| Crystal | System | Theory | Remark | Result |
|---|---|---|---|---|
| amorphous InGaZnO4 | O atom (bonded to 1 In, 1 Ga and 2 Zn; 3.15 Å from the defect) at an O vacancy holding two H (charge +2; as one H on metal and a hydroxyl; the missing O was bonded to 1 Ga and 3 Zn; nearest metals Zn at 1.8 Å, Zn at 1.9 Å, Zn at 2.7 Å, Ga at 3.1 Å and In at 3.4 Å) | LAK on r2SCAN geometries | such values missed their lab check; a learned potential made the glass; the sign means little, as η is near 1 | ¹⁷O quadrupole coupling C_Q (eQV_zz/h) 1.87 MHz |
| amorphous multicomponent oxide with In, Ga and Zn cations in a mole ratio of 2:1:1 | O atom (bonded to 3 In and 1 Zn at 2.00 to 2.44 Å), defect-free, quenched sample 4 | r2SCAN | such values missed their lab check; a learned potential made the glass | ¹⁷O quadrupole coupling C_Q (eQV_zz/h) -2.55 MHz; asymmetry parameter of the nuclear quadrupole interaction 0.46 |
| amorphous In-Zn oxide (In:Zn = 2:1) | O atom (bonded to 3 In and 1 Zn; 3.89 Å from the defect) at interstitial H (charge -1; as a hydroxyl; nearest metals In at 2.3 Å, Zn at 2.3 Å, In at 2.4 Å, In at 2.5 Å and In at 2.9 Å) | r2SCAN | such values missed their lab check; a learned potential made the glass; it may ionize in a larger cell; metals trap two of the electrons, and in HSE06 such forms are almost never as stable as charge +1; includes a lasting rearrangement of the glass | ¹⁷O quadrupole coupling C_Q (eQV_zz/h) 2.52 MHz; asymmetry parameter of the nuclear quadrupole interaction 0.47 |
| a-InGaO (In:Ga = 1:1) | O atom (bonded to 1 In and 2 Ga; 3.17 Å from the defect) at an O vacancy (charge +2; the missing O was bonded to 1 In and 2 Ga; nearest metals Ga at 1.9 Å, In at 2.5 Å, Ga at 2.7 Å, In at 3.4 Å and Ga at 3.5 Å) | r2SCAN | such values missed their lab check; a learned potential made the glass; includes a lasting rearrangement of the glass | ¹⁷O quadrupole coupling C_Q (eQV_zz/h) 4.80 MHz; asymmetry parameter of the nuclear quadrupole interaction 0.68 |
| amorphous multicomponent oxide with In, Ga and Zn cations in a mole ratio of 1:1:2 | O atom (bonded to 3 In at 2.06 to 2.13 Å), defect-free, quenched sample 1 | r2SCAN | such values missed their lab check; a learned potential made the glass | ¹⁷O quadrupole coupling C_Q (eQV_zz/h) 4.24 MHz; asymmetry parameter of the nuclear quadrupole interaction 0.56 |